{"formula": "thallium tetrafluoroborate (TlBF4)", "sg": "I4_1/amd", "xc": "hybrid DFT (HSE06)", "calculated lowest direct bandgap [eV]": 7.22, "ρ_calc [g cm⁻³]": 4.96, "decomposition energy (negative if stable) [meV atom⁻¹]": 8}
{"formula": "PrNi4Sn2", "sg": "I4/mcm", "xc": "DFT (r2SCAN)", "ρ_calc [g cm⁻³]": 8.79, "decomposition energy (negative if stable) [meV atom⁻¹]": 8, "electronic DOS g(E_F) [per eV per atom]": 0.59}
{"formula": "CoCu2AgAu7O2", "sg": "R3m", "xc": "r²SCAN+rVV10", "current spin polarization (I_maj − I_min)/(I_maj + I_min) [%]": 0.0, "rms group velocity of electrons at the Fermi energy [10⁵ m/s]": 10.27, "lowest Drude plasma frequency in any crystal direction [eV]": 1.31, "bulk resistivity times mean free path, ρ_0λ [10⁻¹⁶ Ω m²]": 13.1, "resistivity × electron MFP, best axis [10⁻¹⁶ Ω m²]": 9.0, "(ρλ)_max (worst axis) [10⁻¹⁶ Ω m²]": 176.6}
{"formula": "Li4CdP2", "sg": "Pmm2", "xc": "r²SCAN+rVV10 with independent particles and r²SCAN+rVV10's gap, where absorption reaches 1 per μm", "remark": "by direct transitions alone, 0.31 eV above the indirect gap", "photon energy at which the absorption coefficient reaches 1 μm⁻¹ [eV]": 1.91}
{"formula": "Li3CoF6", "sg": "Pna2_1", "xc": "r²SCAN+U", "V/N [Å3/atom]": 10}
{"formula": "KLi5Sb2", "sg": "R-3m", "xc": "DFT (r2SCAN)", "net magnetic moment μ [μB per atom]": 0.0}
{"formula": "Cs2BiSb", "sg": "P2_12_12_1", "xc": "r²SCAN+rVV10", "formation energy from the elements [eV atom⁻¹]": -0.6}
{"formula": "antifluorite lithium sulfide", "xc": "the Bethe-Salpeter equation (on r²SCAN's bands)", "E_b^BSE (lowest singlet exciton) [eV]": 0.483, "splitting between the lowest singlet and the lowest bright exciton [meV]": 0.000, "total oscillator strength of the lowest bright exciton [per nm³]": 19.23}
{"formula": "beta-FeP4", "sg": "C2/c", "xc": "DFT (r2SCAN)", "high-frequency dielectric constant ε_∞": 16.77, "lowest optic-mode frequency ω_opt,min [cm^-1]": 120, "max. Gamma-point phonon frequency (incl. LO/TO splitting) [cm^-1]": 534, "largest principal refractive index": 4.15, "average Born effective charge of Fe [e]": -5.52}
{"formula": "AgPb2SeI3", "sg": "P3m1", "xc": "PBE0", "calculated lowest direct bandgap [eV]": 2.37, "ρ_calc [g cm⁻³]": 6.09}
{"formula": "ZrBe2", "sg": "P6_3/mmc", "xc": "DFT (r2SCAN)", "V/N [Å3/atom]": 14}
{"formula": "ZrNbInC", "sg": "P-6m2", "xc": "DFT (r2SCAN)", "formation energy from the elements [eV atom⁻¹]": -0.7}
{"formula": "LiTh3AsO5", "sg": "P4/nmm", "xc": "DFT (r2SCAN)", "V/N [Å3/atom]": 16}
{"formula": "KAlSi2O6", "sg": "P21", "xc": "DFT-PBEsol", "ρ_calc [g cm⁻³]": 2.41, "observed": "KAlSi2O6 (leucite, tetragonal, I41/a): density = 2.47 g/cm³ (approximate)"}
{"formula": "Sr4SiAs4", "sg": "I-42m", "case": "spin-restricted", "xc": "r²SCAN+rVV10", "formation energy from the elements [eV atom⁻¹]": -1.2}
{"formula": "Li6Au7Al16", "sg": "Fm-3m", "xc": "DFT-PBEsol", "net magnetic moment μ [μB per atom]": 0.0}
{"formula": "Pd3SnPo", "sg": "P-6m2", "xc": "DFT (r2SCAN)", "ρ_calc [g cm⁻³]": 10.69, "decomposition energy (negative if stable) [meV atom⁻¹]": 115, "atomisation energy per atom [eV atom⁻¹]": 3.86, "electronic DOS g(E_F) [per eV per atom]": 0.48}
{"formula": "ScVC2", "sg": "R-3m", "xc": "DFT (r2SCAN)", "net magnetic moment μ [μB per atom]": 0.0}
{"formula": "LiMgH3", "sg": "R3", "xc": "GW (G0W0@r²SCAN)", "calculated band gap [eV]": 5.7}
{"formula": "NaAcPo2", "sg": "P-3m1", "xc": "hybrid DFT (HSE06)", "formation energy from the elements [eV atom⁻¹]": -1.4}
{"formula": "LiLa2O2(PO4)", "sg": "P2/c", "xc": "r²SCAN+rVV10", "V/N [Å3/atom]": 13}
{"formula": "TcSn2", "sg": "I4/m", "xc": "DFT (r2SCAN)", "ρ_calc [g cm⁻³]": 9.28, "atomisation energy per atom [eV atom⁻¹]": 4.25, "electronic DOS g(E_F) [per eV per atom]": 0.405}
{"formula": "CsLi2Sb", "sg": "Fm-3m", "xc": "hybrid DFT (HSE06)", "static relative permittivity": 45}
{"formula": "CaF2-type cobalt disilicide", "case": "wavelength: 633, thickness: 10", "xc": "DFT-PBEsol", "lowest plasma energy ħω_p over all polarisations [eV]": 6.46, "ratio of the two largest principal plasma energies (smaller/larger)": 1, "R at 633 nm [%]": 24, "negative of the ratio of the real to the imaginary part of the permittivity at 633 nm": 0.00, "lightness L*": 62, "a* (CIE 1976 L*a*b*)": -2}